{"formula": "CsK₂In₃Cl₆", "sg": "C2/m", "xc": "r²SCAN+rVV10", "electron mass (along b) [m_e]": 0.53, "electron mass (at 19° from the normal to the bc plane) [m_e]": 0.56, "electron mass (at 19° from c) [m_e]": 0.86}
{"formula": "hafnium pyroarsenate (HfAs₂O₇)", "sg": "C2/c", "xc": "r2SCAN", "electron mass (at 9° from [10−1]) [m_e]": 0.45, "electron mass (at 9° from [101]) [m_e]": 0.58, "electron mass (along b) [m_e]": 0.65}
{"formula": "Cs₂FeCl₄", "sg": "I4/mmm", "xc": "r²SCAN+U+rVV10", "electron mass (in the ab plane) [m_e]": 1.9}
{"formula": "Ba2TeO5", "sg": "C2/c", "xc": "r2SCAN", "electron mass (at 3° from the normal to the ab plane) [m_e]": 0.48, "electron mass (at 3° from a) [m_e]": 0.63, "electron mass (along b) [m_e]": 0.75}
{"formula": "NaCu(SO₄)₂", "sg": "C2/m", "xc": "r2SCAN", "electron mass (at 3° from a) [m_e]": 3.7, "electron mass (along b) [m_e]": 4.4, "electron mass (at 3° from the normal to the ab plane) [m_e]": 28}
{"formula": "C₁₂H₁₂NaO₁₂Tb", "sg": "C222₁", "xc": "r²SCAN+rVV10", "electron mass (along c) [m_e]": 1.9, "electron mass (along a) [m_e]": 3.2}
{"formula": "C₈H₁₆B₂CaN₄", "sg": "Ccce", "xc": "r²SCAN+rVV10", "electron mass (along a) [m_e]": 1.7, "electron mass (along b) [m_e]": 7.9, "electron mass (along c) [m_e]": 8.1}
{"formula": "V₄O₃F₉", "sg": "P1", "xc": "r²SCAN+U", "electron mass (along [1−10]) [m_e]": 1.8}
{"formula": "ferric arsenate (FeAsO₄)", "sg": "Imma", "xc": "r²SCAN+U", "electron mass (along a) [m_e]": 7.3}
{"formula": "Pb₂Mo(PO₄)(P₂O₇)", "sg": "P2₁/c", "xc": "r²SCAN+U", "electron mass (along a) [m_e]": 1.4, "electron mass (along b) [m_e]": 2.5, "electron mass (normal to the ab plane) [m_e]": 17}
{"formula": "Na₂Ni₅O₁₀", "sg": "P1̄", "xc": "r²SCAN+U", "electron mass (at 12° from the normal to the bc plane) [m_e]": 5.1, "electron mass (at 11° from [011]) [m_e]": 6.6, "electron mass (at 7° from [01−1]) [m_e]": 12}
{"formula": "CsMgH3", "sg": "R-3m", "xc": "r2SCAN", "electron mass (in the ab plane) [m_e]": 0.40, "electron mass (along c) [m_e]": 0.42}
{"formula": "CsTb₂Ag₃Se₅", "sg": "Cmcm", "xc": "r²SCAN+rVV10", "electron mass (along b) [m_e]": 0.20, "electron mass (along a) [m_e]": 0.25, "electron mass (along c) [m_e]": 0.30}
{"formula": "lithium pyrophosphate (Li₄P₂O₇)", "sg": "C2/c", "xc": "r2SCAN", "electron mass (at 2° from [101]) [m_e]": 0.58, "electron mass (across that direction) [m_e]": 0.65}
{"formula": "RbMnPdCl₆", "sg": "Cm", "xc": "r²SCAN+U+rVV10", "electron mass (along b) [m_e]": 0.057, "electron mass (at 23° from [10−1]) [m_e]": 38}
{"formula": "C₆H₈CdN₁₀S₂", "sg": "P2₁/c", "xc": "r²SCAN+rVV10", "electron mass (along b) [m_e]": 2.0, "electron mass (at 8° from the normal to the ab plane) [m_e]": 4.5, "electron mass (at 8° from a) [m_e]": 14}